Benchmark for NaGdSe2 (R-3m)

### Lattice constant a
| source | value | notes |
|---|---|---|
| GGA-PBEsol | 4.132 Å | calculated |
| lab | 4.166 Å | α-NaFeO2 type, hexagonal axes |

### Lattice constant c
| source | value | notes |
|---|---|---|
| GGA-PBEsol | 20.62 Å | calculated |
| lab | 20.82 Å | α-NaFeO2 type, hexagonal axes |